Calculated properties

Formula; Functional; Remark; Result
Sc₀.₇Zr₀.₃O₁.₆₅/Si; r2SCAN with hybrid band edges; "a learned potential made the glass; this method failed its lab check"; "electron barrier 1.398 eV; hole barrier 3.311 eV"
monoclinic ScTaO₄ (111̄) with a hexagonal VB₂ (101̄2) overlayer; r2SCAN+rVV10; -; "shortest distance across 1.49 Å; interface dipole -0.39 eV"
cubic SrZrO₃ (100) with a hexagonal NdGa₂ (101̄2) overlayer; r2SCAN+rVV10; this method failed a lab check: work of separation; work of separation 2.00 J/m²
I4/mmm ZrH2(101) on Fm-3m YN(100); r2SCAN+rVV10; -; "shortest distance across 2.23 Å; interface dipole 1.14 eV"
antiferroelectric PbZrO₃ (011) covered by trigonal GeO₂ (101̄0); r2SCAN+rVV10 with HSE06 band edges; -; "valence offset (film less substrate) -1.84 eV; conduction offset (film less substrate) 0.06 eV"
ML phosphorene contacted by Fe (110); r2SCAN+rVV10; the sheet didn't stay whole; "unrelaxed work of separation 3.857 J/m²; spacing 1.782 Å; work function of the contact 5.061 eV; change of vacuum level on adding the sheet -0.564 eV"
body-centered cubic Nb (100) with a monoclinic HfZrO₄ (001) overlayer; r2SCAN+rVV10; this method missed its lab check; electronic permittivity of the film along the normal 4.79
crystalline Nb₃TaN₄ in contact with HfO₂; r2SCAN with HSE06 band edges; "a learned potential made the glass; doubtful"; hole barrier 4.362 eV
rhombohedral MnTiO₃ (011̄2) covered by orthorhombic InGaN₂ (010) [wurtzite (10-10)]; r2SCAN+rVV10 with HSE06 band edges; -; "valence offset (film less substrate) -0.22 eV; conduction offset (film less substrate) -1.99 eV"
monolayer PdSe2 on NiAl(110); r2SCAN+rVV10 with HSE06 band edges; "the sheet didn't stay whole; this method failed a lab check: a barrier's change between two contacts, against spectra"; "electron barrier 1.004 eV; hole barrier 1.241 eV"
In0.6875Ga0.3125As/In0.8125Al0.1875P on InP(001); HSE06 + SOC; -; "electron barrier from the first layer into the second 0.659 eV; hole barrier from the first layer into the second 0.539 eV; calculated first layer's gap 0.477 eV; calculated second layer's gap 1.676 eV"
orthorhombic AlInN₂ (110) [wurtzite (10-10)] covered by monoclinic Ba₃P₁₄ (011); r2SCAN+rVV10 with HSE06 band edges; -; "valence offset (film less substrate) 1.51 eV; conduction offset (film less substrate) 1.43 eV"
NiAs/AlGaN₂ (0001); r2SCAN; -; interface energy 1.65 J/m²
Pnnm RuP2(010) on F-43m AlP(111)A; r2SCAN+rVV10; -; "work of separation 1.61 J/m²; shortest distance across 2.21 Å; interface dipole -0.18 eV"
HfN/InGaP₂ (110); r2SCAN with HSE06 band edges; "this method failed a lab check: a barrier's change between two contacts on one III–V crystal; this method failed a lab check: a barrier's change between two nitrides or other such compounds on Si or Ge"; "electron barrier 0.79 eV; hole barrier 0.94 eV"
zircon GdVO₄ (100) covered by rhombohedral Bi₂Te₂S (0001); r2SCAN+rVV10 with HSE06 band edges; 4f levels left out; valence offset (film less substrate) 3.15 eV
TiGa₃/InP (001); r2SCAN with HSE06 band edges; this method failed its lab check; "electron barrier 0.48 eV; hole barrier 0.85 eV"
P4/mmm FePd(100) on P6/mmm Li3N(10-10); r2SCAN+rVV10 with HSE06 band edges; this method failed a lab check: a barrier's change between two metals on one substrate; "electron barrier -0.27 eV; hole barrier 2.28 eV"
trigonal HfS₂ (0001) with a tetragonal SrCu₂O₂ (100) overlayer; r2SCAN+rVV10; -; "work of separation 0.72 J/m²; shortest distance across 2.19 Å; interface dipole -1.40 eV"
Ru (0001)/CaCO₃ (101̄4) (calcite type) interface; r2SCAN+rVV10 with HSE06 band edges; -; electron barrier 3.61 eV
YIn3 on ZnO(10-10); r2SCAN with HSE06 band edges; this method failed its lab check; "electron barrier -0.60 eV; hole barrier 3.10 eV"
tetragonal MoB (001) with a hexagonal C (0001) overlayer; r2SCAN+rVV10; -; "work of separation 0.43 J/m²; shortest distance across 3.51 Å; contact potential -0.24 eV"
VAu2 on GaAs(001); r2SCAN; -; interface energy 0.78 J/m²
Al₀.₂₅Ga₀.₇₅Sb/InAs₀.₈₇₅Sb₀.₁₂₅ on a (001) GaSb substrate; HSE06 + SOC; -; "electron barrier from the first layer into the second -1.071 eV; hole barrier from the first layer into the second 0.327 eV; calculated first layer's gap 0.880 eV; calculated second layer's gap 0.135 eV"